compound  space group  case  theory  result
cubic LaAlO3  -  -1% (001) biaxial strain  PBE  frequency of the lowest Γ-point optical mode (negative values denote imaginary frequencies) 142.9 cm-1
Al6PAs3Sb2  Pmm2, orthorhombic  +2.4% uniaxial deformation along [010]  MACE-MPA-0+D3(BJ) (machine-learned potential)  E_strained − E_unstrained 3.462 meV/atom; stress along the uniaxial loading direction (positive for tension) 1.909 GPa